PBE+D3(BJ) predicts that Bi2Sc2S3Te3 (Cm) has a mean nearest-neighbour (NN) separation for scandium of 2.558 Å.